Simulation summary

r2SCAN predicts that the lithium copper tantalum sulfide Li2CuTaS4 (space group Pmn2_1) has a volume per atom of 20.6 Å³ per atom.
r2SCAN gives PbCu4Se4O12Br2 (space group C2/c) a volume per atom of 16.3 Å³ per atom.